Pb2TiS6 in P-3m1, -0.75% biaxial strain parallel to (0001); PBE+D3(BJ); a 3.656 angstrom; c lattice constant 16.95 angstrom; mass density 5.540 g/cm3; mean nearest-neighbour distance 2.594 angstrom; shortest Pb–neighbor distance in the first coordination shell 2.651 angstrom; longest Pb–X distance (X = first-shell neighbor) 2.654 angstrom
Ni3Fe3Si2 in Pmmm, (100) biaxial strain, ε_∥ = +2%, ε_⊥ = 0; PBE; mean nearest-neighbour distance 2.492 angstrom; shortest Fe–neighbor distance in the first coordination shell 2.483 angstrom; longest Fe–X distance (X = first-shell neighbor) 2.615 angstrom